| compound | symmetry | system | functional | remark | result |
|---|---|---|---|---|---|
| α-cristobalite SiO2 (101) with silanol number αOH = 4.9 nm⁻² (single silanols) | - | N atom (in C4H12N2Sn; bonded to 2 C and Sn; accepting an H bond from O) of the adsorbed product of the step O-Sn(NMe2)3* + H → O-Sn(NMe2)2* + HNMe2 (earlier: Sn(NMe2)4 binds at O-H and loses NMe2 as HNMe2), coverage 0.61 per nm² | HSE06 ΔSCF on r²SCAN+rVV10 geometries | not checked against measurements; the product may have lower forms | ΔBE(N 1s) relative to N bound to 2 C and Sn in TDMASn vapor 0.35 eV |
| beta-Si3N4 | P63/m | Si on N's site next to Si on N's site, charge 0, on the N site with 3 Si at 1.73 Å, atom: N with 3 Si at 1.76 Å, 3.1 Å from the defect | r²SCAN ΔSCF | such values missed their lab check | N 1s core-level shift relative to the same site in the perfect crystal 0.34 eV; ΔEB(N 1s) relative to the perfect-crystal N site average 0.04 eV; N 1s BE shift due to initial-state effects, relative to the same lattice site in the pristine bulk 0.56 eV; screening contribution to the N 1s binding-energy shift with respect to the corresponding site in the pristine crystal -0.22 eV |
| hydroxylated monoclinic HfO2(-111), with 2.3 terminal OH and 2.3 bridging OH per nm² | - | N atom (bonded to 2 C and Zr; one of 2 alike) of intact adsorbed Zr(NMe2)4, coverage 0.76 per nm² | r²SCAN ΔSCF on r²SCAN+rVV10 geometries | not checked against measurements; at best metastable, as a reacted form is lower | binding-energy shift of the N 1s photoelectron peak relative to the N site bonded to 2 C and Zr in the gas-phase TDMAZ precursor -0.17 eV; initial-state ΔBE of N 1s (reference: N bonded to 2 C and Zr in Zr(NMe2)4 vapor) 0.74 eV; final-state (screening) part of the N 1s shift (relative to N bonded to 2 C and Zr in gaseous Zr(NMe2)4) -0.91 eV |